Simulation summary

Si (Fd-3m), Rh dopant on the Si lattice site at the Shockley partial with 90° between its line and Burgers vector, Burgers vector 1/6⟨112⟩, line along ⟨110⟩, glide plane (111), core structure: glide set, with the single-period reconstruction, one defect per 15.4 Å of line
functional: HSE06 on r2SCAN geometries
remark: the same calculation in r2SCAN missed its lab check
binding energy to the dislocation (positive if they attract, Fermi level at mid-gap, charge -1 at the core and +1 in the bulk): 1.46 eV
binding energy to the dislocation (positive if they attract, charge 0): 1.23 eV
binding energy to the dislocation (positive if they attract, charge -1): 1.77 eV

a-HfO₂/a-In₂O₃ stack, O atom (bonded to 1 S at 1.64 Å and 2 Hf at 2.10 to 2.29 Å; bonded to the added S; 1.7 Å into the amorphous HfO2 from the interface) at an O vacancy with added S (charge +2; 2.6 Å into the amorphous HfO2 from the interface) in a stack
functional: r2SCAN ΔSCF on HSE06 geometries
remark: atoms' shifts narrowly missed their lab check; one small model of the interface; includes a wider rearrangement of the stack; includes this model's interface dipole
core-level O 1s binding-energy shift (relative to the mean line inside the amorphous In2O3 without the defect): 2.00 eV

SiH₂Cl₂ on Ni/Si-terminated NiSi(111) with 1.9 Me-amd nm⁻² preadsorbed, 1.54 nm² cell, Me-amd: N,N'-dimethylacetamidinate
functional: RPBE//rev-vdW-DF2
remark: the same calculation in rev-vdW-DF2 missed its lab check on clean surfaces; an adsorbed state may be short-lived; the search may have missed a lower arrangement of the layer; the clean surface's cell may differ in width
change in adsorption energy from the clean surface (positive if weaker): -0.13 eV

amorphous indium gallium zinc oxide with an atomic ratio of In:Ga:Zn = 1:3:2, O atom (bonded to 1 In, 1 Ga and 2 Zn; 2.97 Å from the defect) at interstitial H (charge +1; as a hydroxyl; nearest metals Zn at 2.3 Å, In at 2.6 Å, Ga at 2.8 Å, Zn at 2.9 Å and Ga at 2.9 Å)
functional: HSE06 on r2SCAN geometries
remark: such values missed their lab check; a learned potential made the glass; includes a lasting rearrangement of the glass
quadrupole coupling C_Q of ¹⁷O: 3.22 MHz

COOH adsorbed on the Ir(111) surface with 1.9 preadsorbed Cp ligands per nm², supercell area of 1.61 nm²
functional: optB88-vdW//rev-vdW-DF2
remark: the same calculation in rev-vdW-DF2 missed its lab check on clean surfaces; the layer has a lower arrangement that the search missed; the clean surface's cell may differ in width
change in adsorption energy from the clean surface (positive if weaker): -0.03 eV

tantalum carbide (Ta₂C) (P-3m1), Cd_Ta defect, element-rich limits at μ_i = μ_i(pure element) or where a vacancy formation energy reaches zero, other compounds neglected
functional: RPBE on r2SCAN geometries
remark: not checked against measurements
solution energy (Ta-rich, Cd from bulk Cd): 3.77 eV
solution energy (C-rich, Cd from bulk Cd): 2.78 eV

α-cristobalite SiO₂(101) with 4.9 Q3 silanols (single Si-OH) per nm², reaction O-Co(C5H5)* + N2H4 → O-Co(NHNH2)* + CpH (co-reactant's ligand exchange; following O-H* + CoCp2 → O-Co(C5H5)* + CpH; the grafted Co is bonded to one O and one OH of the surface), 1.63 nm² supercell
functional: r2SCAN+rVV10
remark: its electronic state is in doubt; other bonds change too; the reference surface isn't in its lowest form
zero-point correction to the reaction energy (from the separated reactants to the separated products): 0.05 eV

amorphous HfO2 on amorphous InGa3Zn2O8, O atom (bonded to 1 Zn at 2.08 Å, 1 Hf at 2.15 Å and 1 In at 2.20 Å; 4.5 Å from the defect's centre; 1.9 Å into the amorphous InGa3Zn2O8 from the interface) at an O vacancy (charge +2; 2.0 Å into the amorphous HfO2 from the interface) in a stack
functional: PBEsol ΔSCF on HSE06 geometries
remark: atoms' shifts narrowly missed their lab check; one small model of the interface
core-level O 1s binding-energy shift (relative to the same atom without the defect): 0.50 eV
initial-state part of the O 1s shift (relative to the same atom without the defect): 0.54 eV
final-state (screening) part of the O 1s shift (relative to the same atom without the defect): -0.04 eV